We ran DD-PBE0 on HSE06 geometries on the La(Hf)-Mg(Hf) complex in ferroelectric orthorhombic HfO2 (charge 0, spin 1/2, about C1 symmetry, nucleus: Hf with 7 O at 2.03 to 2.26 Å, 2.11 Å from the atom with the most spin) (remark: the electron may be partly the host's own) and found that its Voronoi spin population of the atom is -0.015 electrons.
When the N(O)-Li(i) complex in monoclinic Ga2O3 (charge 0, on the O site with 4 Ga at 1.87 to 2.07 Å, atom: N with 4 Ga at 1.86 to 1.98 Å, part of the defect) is calculated with PBEsol ΔSCF on r2SCAN geometries (remark: such values missed their lab check), the N 1s core-level binding energy shift relative to substitutional N on the O site in charge state -1 is 0.54 eV.
When Al-terminated RuAl(100) with subsurface interstitial O (the most weakly bound atom of an adsorbed layer of 9.8 O atoms/nm² (7 per cell), with the others left on the surface, most stable site 2.15 to 4.3 Å deep) is calculated with RPBE on rescaled rev-vdW-DF2 geometries (remark: the same calculation in rev-vdW-DF2 missed its lab check on pure metals; the layer reconstructs the surface, and other reconstructions may be lower), the relative energy vs. surface O is 2.67 eV.
We ran LAK on r2SCAN geometries on an O atom (bonded to 4 Zn; 2.63 Å from the defect) at an O vacancy holding one H (charge -1; as H on metal; the missing O was bonded to 4 Zn; nearest metals Zn at 1.6 Å, Zn at 1.8 Å, Zn at 2.1 Å, Zn at 2.3 Å and Zn at 3.1 Å) in a-Ga-Zn-O (cation ratio Ga:Zn = 1:5) (remark: such values missed their lab check; a learned potential made the glass; it may ionize in a larger cell; metals trap two of the electrons, and in HSE06 such forms are almost never as stable as charge +1) and found that its ¹⁷O quadrupolar coupling constant C_Q is 2.44 MHz.
When NaTaO3 perovskite ((001) film at +2% biaxial strain, space group P1, pseudocubic axes a ≤ b, single domain at 0 K and fixed strain) is calculated with r2SCAN+rVV10 with PBEsol's Born charges and ε∞ (remark: this method missed its lab check; the cell is polar, so this may be a frozen ferroelectric's response; its force constants are noisier than usual; the soft mode is very sensitive to the pseudopotentials), the static relative permittivity εr (lowest principal value) is 67.7, the intermediate principal value of the static permittivity tensor is 123 and the highest principal value of the static permittivity tensor is 760.
We ran optB86b-vdW on r2SCAN geometries on a Mo(Si) center in TiSi [Pnma, No. 62] (remark: not checked against measurements) and found that its defect formation energy of dissolved Mo, chemical potentials fixed by bulk Mo and bulk Si is 2.83 eV.
When Si/1H-WSe2 (one Si atom, pristine free-standing monolayer) (where it lands) is calculated with r2SCAN+rVV10 (remark: within the noise), the 2nd highest harmonic wavenumber of the guest with the sheet frozen is 61 cm⁻¹ and the harmonic wavenumber ν̃ of the 3rd highest guest mode (rigid sheet) is 54 cm⁻¹.
When the In(Si)-Pt(Si) complex in diamond cubic Si (charge 0, spin 1/2, about Cs symmetry, nucleus: Pt with 3 Si at 2.32 to 2.34 Å and 1 In at 2.63 Å, part of the defect, 2.34 Å from the atom with the most spin) is calculated with DD-PBE0 on HSE06 geometries (remark: transition-metal guests' couplings missed their lab check; the orbital term is left out, and may be large), the anisotropic ¹⁹⁵Pt hyperfine coupling constant b (A∥ = a + 2b) is 231 MHz.
When the etch step *Zn + *OH + HF(g) + NH3(g) → *Zn-F + H2O(g) + NH3(g) (HF turning OH into H2O, with NH3 as the proton's relay, with its F going to Zn) on amorphous InGaZnO4 with a surface OH concentration of 6.9 × 10¹⁴ cm⁻² (1.16 nm² cell) is calculated with r2SCAN+rVV10 (remark: one patch of a glass that a learned potential made; the saddle covers only a later part of the step; the surface is metastable, as it has a lower form), the q_Bader(In, reacting atom) at the TS is 1.99 e, the q_Bader(O, reacting atom) at the TS is -1.25 e, the q_Bader(F, reacting atom) at the TS is -0.79 e and the q_Bader(N, reacting atom) at the TS is -1.15 e.
We ran r2SCAN-D4/SMD//B3LYP-D4 on hydrolytic cleavage of the zirconium–oxygen bond of the ZrO2 model compound ZrF3-OZr(OH)3 by H2O in an aqueous medium (3 further explicit waters, in pure water, hydrolysis) (remark: this method missed its lab check; the metal has fewer neighbors than in many solids, so may react far more easily than its film; the metal may hold too few waters; ωB97M-V's barriers on metals are below measured ones; forms with a further bridge, which can be much lower, were left out) and found that its Gibbs free energy barrier at 25 °C (largest rise from the reactants or any preceding minimum) is 46.2 kJ mol⁻¹ and its log10 k (Eyring, per bond, k in s⁻¹, 25 °C, pure water) is 4.7.
When an O atom (bonded to 2 In and 1 Ga; 3.05 Å from the defect) at an O vacancy (charge 0; the missing O was bonded to 3 In; nearest metals In at 1.7 Å, In at 2.1 Å, In at 2.5 Å, In at 3.1 Å and In at 3.1 Å) in amorphous indium gallium zinc oxide with an atomic ratio of In:Ga:Zn = 4:1:1 is calculated with LAK on r2SCAN geometries (remark: such values missed their lab check; a learned potential made the glass; it may ionize in a larger cell), the ¹⁷O quadrupolar coupling constant C_Q is 5.66 MHz.
When Cu migration by the vacancy mechanism in IrSi [Pnma] (on Ir's site, paired with a vacancy of Ir, axes b < a < c) is calculated with RPBE on r2SCAN geometries (remark: not checked against measurements; an upper bound; activation energies built on it missed their lab check), the migration energy along [010] is 2.81 eV, the upper bound on the migration barrier for three-dimensional diffusion is 2.88 eV and the maximum saddle-point energy of the dopant-moving jumps, with the lowest dopant–vacancy pair as zero is 2.24 eV.
When a Ni(Al) center in alpha-Al2O3 (charge -1, spin 1, about C3 symmetry, nucleus: Al with 6 O at 1.82 to 1.98 Å, 3.52 Å from the atom with the most spin, mean of 3 alike) is calculated with PBEsol on HSE06 geometries (remark: the isotropic part lacks core polarization), the ²⁷Al Fermi contact coupling A_iso is 2.00 MHz and the ²⁷Al anisotropic hyperfine constant b (A∥ = a + 2b) is 0.52 MHz.
When the O(N)-Y(Al) complex in wurtzite AlN [P63mc, No. 186] (charge 0, spin 1/2, about C1 symmetry, nucleus: O with 3 Al at 1.83 to 2.01 Å and 1 Y at 2.22 Å, part of the defect, 2.01 Å from the atom with the most spin) is calculated with HSE06 (remark: this charge is never the stable one), the isotropic hyperfine interaction with the oxygen-17 nucleus is -90.8 MHz, the anisotropic ¹⁷O hyperfine coupling constant b (A∥ = a + 2b) is -8.00 MHz, the ¹⁷O quadrupole coupling constant is 2.65 MHz, the ηQ is 0.56, the Voronoi spin population of the atom is 0.080 electrons and the s contribution to the site's PAW-sphere spin magnetisation is 0.009 electrons.
When a surface O atom (bonded to Ta, and to Al of the adsorbate; 1.2 Å below the adsorbate-free surface's top heavy atom) beside the adsorbed product of the step O-H* + O-AlEt2* → (O)2AlEt* + C2H6 (earlier: AlEt3 monomer binds at O-H and loses Et as C2H6) on amorphous Ta2O5 with 4.7 OH per nm² (coverage 0.79 per nm²) is calculated with PBEsol ΔSCF on r2SCAN+rVV10 geometries (remark: its lab check passed, but had no case like this; one small patch, and a learned potential made the glass; the surface is metastable, as it has a lower form; the product may have lower forms), the binding energy Eb of the oxygen 1s level with respect to the vacuum level of the surface without adsorbates (calibrated to one measured line) is 534.75 eV and the O 1s BE shift from the substrate signal is -0.59 eV.
We ran LDA + Kubo-Greenwood on PBEsol geometries on Ru50Ta50 in the amorphous state (melt-quenched, atoms at rest) (remark: the same calculation in r2SCAN missed its lab check on glasses; a learned potential made the glass) and found that its ρ0 is 139 micro-ohm cm.
We ran rev-vdW-DF2//r2SCAN+rVV10 on the removal of one surface atom as GeO(g) on Ge(110) with 1 ML on-top H (one per top Ge) and 8.8 O/nm² adsorbed (1.36 nm² cell) (remark: not checked against measurements; an upper bound) and found that its E_rem, lowest value among the sites found, any ligands sourced from the surface is 3.36 eV.
We ran PBEsol on r2SCAN geometries on tin impurity atoms dissolved in ZrC [Fm-3m, No. 225] (rich limits set by the pure elements or spontaneous vacancies, ignoring other compounds) (remark: the same calculation in r2SCAN missed its lab check; this route is in doubt) and found that its Q (V_Zr mechanism, equilibrium, Zr-rich, from the most stable site) is 10.97 eV and its equilibrium activation energy for diffusion by the Zr vacancy mechanism, relative to its most stable site (C-rich limit) is 9.59 eV.
When a silicon dangling bond back-bonded to three oxygen atoms near the interface of SiO2 with Si(110) (4.3 Å into the amorphous SiO2 from interface 2, total charge 0, reaction: Si-H + HF → Si-F + H2) is calculated with HISS (remark: one path at one site in one model; not checked against measurements), the energy of the transition state relative to the final state is 2.78 eV.
When SiCH3 adsorbed on Si-terminated NiSi2(111) precovered with 5.2 CH3 per nm² (1.15 nm² cell) is calculated with optB88-vdW//rev-vdW-DF2 (remark: the same calculation in rev-vdW-DF2 missed its lab check on clean surfaces), the formation energy E_f with respect to gaseous CH4, SiH4 and H2 is 0.28 eV and the ΔΔE_ads vs. clean surface (positive = weaker binding) is 0.12 eV.
We ran r2SCAN on AlRh [Pm-3m, No. 221] (in shear on (110) along [001], other stresses relaxed) (remark: not checked against measurements; approximate; only a few wavevectors were tested) and found that its true stress at the onset of the first instability (soft phonon mode) is 17.1 GPa and its engineering shear strain at the onset of instability is 20.9 %.
We ran HSE06 (partly with r2SCAN force constants) + T-matrix and Boltzmann transport on a Na(i) center in wurtzite ZnO (charge +1, no free-carrier scattering, 1e20 defects/cm³, averaged over directions) (remark: the same calculation in r2SCAN missed its lab check on dopants that give free carriers; the defect's scattering is probably a little low) and found that its κ_lat(200 K) is 59.9 W/mK, its κ_lat(400 K) is 28.8 W/mK and its κ_lat(600 K) is 18.5 W/mK.
When the (0001) surface of hexagonal La2O3, initially bare, after adsorbing 11.6 HF per square nanometre (1.20 nm² cell) is calculated with r2SCAN+rVV10 (remark: a rebuilt layer, which a real surface needn't reach), the initial mean Bader charge of surface O later bonded to 1 added H is -1.39 e, the mean Bader charge of surface O bonded to 1 added H, after modification is -1.33 e, the mean O–La back-bond length before modification, for back bonds that stay intact, surface O bonded to 1 of the added H is 2.440 Å and the average length of the unbroken O–La back bonds after surface modification, for surface O atoms with 1 added H attached is 2.547 Å.
When TaCl5* dissociation into TaCl4* and Cl* on Al-terminated Al3Ta(110) with 17.2 preadsorbed H atoms per nm² (1.4 nm² cell) is calculated with rev-vdW-DF2 (remark: this method missed its lab check on clean surfaces' barriers; the surface itself rearranges; the search may have missed a lower arrangement of the layer; may include a further rebuilding of the surface; any barrier to entering the layer is left out), the apparent activation energy relative to the gas-phase reactant is -1.49 eV.
When MoO2F2 adsorbed on Mo(110) precovered with 10.7 CO per nm² (1.12 nm² cell) is calculated with rev-vdW-DF2 (remark: this method missed its lab check on clean surfaces; it may split as it lands), the ΔΔE_ads vs. clean surface (positive = weaker binding) is 1.62 eV.
When the reaction Rh(CH2CHCH2)(CO)2* → Rh(CH2CHCH)(CO)2* + H* on Rh(111) precovered with 7.9 CO per nm² (1.01 nm² cell) is calculated with RPBE//rev-vdW-DF2 (remark: the barrier may be too high, as the path starts above the reactants' lowest state; the layer rearranges into a higher form than its reference, and a lower one may exist), the apparent activation energy relative to the gas-phase reactant is 1.94 eV and the TS energy shift, covered minus clean surface, gas-referenced is 2.36 eV.
We ran PBEsol on HSE06 geometries on the Al(Ti)-H(i) complex in tetragonal TiSrO3 (charge +1, spin 1/2, about C1 symmetry, nucleus: Ti with 6 O at 1.84 to 2.17 Å, 2.17 Å from the atom with the most spin) (remark: some of the distortion may be the host's own) and found that its isotropic part of the ⁴⁷Ti hyperfine tensor is 0.76 MHz, its axial component of the ⁴⁷Ti hyperfine tensor, (A∥ − a_iso)/2 is -0.23 MHz, its CQ(⁴⁷Ti) is 14.3 MHz and its Voronoi spin population of the atom is -0.008 electrons.
We ran rev-vdW-DF2 on the reaction Ru(dmbd)(CO)3* + O* → Ru(CO)3* + CH3C(CH2)C(CH3)CH2O* on Ru(10-15) (dmbd: 2,3-dimethylbutadiene) (remark: this method puts whole depositions too far uphill) and found that its ΔrE for separately adsorbed species is 0.33 eV.
We ran optB88-vdW//rev-vdW-DF2 on the reaction SiH4(a) + F(a) → SiH3(a) + HF(a) on Si-terminated (112) tetragonal WSi2 precovered to 16.9 F per nm² (1.24 nm² cell) (remark: the same calculation in rev-vdW-DF2 missed its lab check on clean surfaces' barriers; the surface itself rearranges; the layer rearranges into a higher form than its reference, and a lower one may exist; the layer has a lower arrangement that the search missed; may include a further rebuilding of the surface) and found that its Ea of the reverse step, with the products adsorbed apart as the reference is 1.52 eV.
We ran r2SCAN on the Mg(Si)-P(C) complex in 4H-SiC (4H polytype, charge 0, Cs but nearly C3v symmetry, local vibrational mode: the highest of 4, mostly of atoms other than the defect's Mg) (remark: may lie within the host's longitudinal optical band) and found that its harmonic frequency ω is 970 cm⁻¹.
We ran rev-vdW-DF2 on P atom adsorbed on the Cu(111) surface (remark: this method missed its lab check) and found that its E_form using PH3 gas and H2 gas as references is -0.48 eV.
We ran r2SCAN+rVV10 on r2SCAN geometries on one impact of a neutral 50 eV Ar atom on bare Si0.5Ge0.5(100), with buckled dimers (p(2×2)) (incident along the normal, aimed at a point 0.1 Å from the middle of the widest gap between the top atoms, on a line that passes 0.51 Å from Ge 2.9 Å below the top and 1.52 Å from Ge 4.3 Å below the top, slab at 0 K, at the moment of the greatest force on the projectile) (remark: not checked against measurements; one trajectory, not a mean) and found that its relative potential energy (reference: substrate at rest, projectile far from the surface) is 28.72 eV.